Calculated properties

[r2SCAN] HgCd₃GeTe₆ in P4̄2₁m, no. 113: lattice thermal conductivity along the a axis at 300 K from the Boltzmann transport equation with r2SCAN = 1.22 W/m·K, phonon thermal conductivity along b at 300 K from r²SCAN Boltzmann transport calculations = 1.22 W/m·K, r2SCAN BTE lattice thermal conductivity along c at 300 K = 1.06 W/m·K, Λ at κ_cum/κL = 0.5 (r2SCAN phonon BTE, 300 K) = 93.1 nm, r2SCAN-BTE orientationally averaged lattice thermal conductivity at 300 K in the isotopically pure limit = 1.17 W/m·K, four-phonon contribution to the total scattering rate of heat-carrying phonons at 300 K (BTE, r2SCAN) = 18.4 %
[r2SCAN] cubic PdS₂: theoretical density = 5.44 g cm⁻³, signed distance to the hull of all other phases (positive above) = 75 meV per atom, atomization energy per atom = 3.61 eV/atom, N(EF) = 0.61 per eV per atom; vs expt.: PdS2 (orthorhombic, Pbca): density 4.71 g/cm³
[Boltzmann equation in PET-OMat, on a structure that the potential relaxed and DFT didn't] CaCuPt2O6 in Cmmm, temperature: 300 (remark: without scattering by spins): phononic thermal conductivity κph parallel to the crystallographic b axis at 300 K from the BTE with a machine learning potential (MLP) = 16.39 W/m·K, c-axis phonon thermal conductivity κph at T = 300 K (Boltzmann transport equation, MLFF) = 41.76 W/m·K
[rev-vdW-DF2] ZrSiSe in P4/nmm, no. 129: theoretical density = 5.94 g cm⁻³, signed distance to the hull of all other phases (positive above) = -116 meV per atom, N(EF) = 0.12 per eV per atom; vs expt.: density 5.98 g/cm³ (tetragonal, X-ray density)
[r2SCAN] Mg₃InN in Pm3̄m, no. 221: theoretical density = 4.04 g cm⁻³, signed distance to the hull of all other phases (positive above) = 99 meV per atom, atomization energy per atom = 2.89 eV/atom, N(EF) = 0.26 per eV per atom
[r2SCAN] Ag₃SF₂ in Immm, no. 71: ρ(300 K) = 77 μΩ-cm
[r2SCAN] NbMo₂Al in P4₂/mmc, no. 131: cell volume per atom = 16 Å3/atom
[r²SCAN+rVV10] CdGa₄As₂Se₄ in C222, no. 21: magnetic moment per atom = 0.0 μ_B/atom